Sn3Si7 in I-4m2 / r2SCAN+rVV10 / DOS near EF (about ±0.2 eV): 0.121 states/eV per atom
Mn5SbTe2 in I4/mmm / r2SCAN+rVV10 (remark: doubtful: it relaxed to a cell whose proportions differ from the given one's by over 8%) / DOS near EF (about ±0.2 eV): 0.677 states/eV per atom / spin polarization around the Fermi energy: -29.25 % / G_VRH: 18.08 GPa / Young's modulus (Voigt–Reuss–Hill average): 40.62 GPa / elastic stiffness coefficient c11: 38.98 GPa / elastic stiffness coefficient c12: -0.81 GPa